1. Ag3Sn [#139]: r²SCAN density 9.73 g/cm³, cohesive energy 2.93 eV/atom, states at Fermi level 0.30 per eV per atom; vs lab value: Ag3Sn (Cu3Ti type (oP8), Pmmn): density 9.93 g/cm³
2. Rb(AsF3)(BF4) [#146], gap: G0W0: the Bethe-Salpeter equation (on r2SCAN's bands, from G0W0's gap) calculated photon energy of the first bright exciton (counted from G0W0's gap) 8.16 eV
3. Bi2InPSe3 [#156]: HSE06 calculated band gap 1.08 eV
4. CaAc2Te3 [#71]: r2SCAN+rVV10 volume 35.5 Å³/atom
5. Sr2Ca2Hg [I4/mmm]: r²SCAN least plasma energy over polarisations 3.55 eV, share of sunlight that a flat surface absorbs 28 %, plasmonic quality −ε1/ε2 at 633 nm 1.95, reflectance at 633 nm 75 %, transmittance of daylight through a film 10 nm thick 64 %, contrast of the reflectance between polarisations at 633 nm 11 points
6. ScNb2B4C [#166]: PBEsol formation energy -0.85 eV/atom
7. BaMg2F6 [#225]: r2SCAN+rVV10 density 4.03 g/cm³, energy above competing phases 42 meV/atom, cohesive energy 5.21 eV/atom
8. NbGeSb [#129]: r²SCAN net magnetic moment 0.00 μB/atom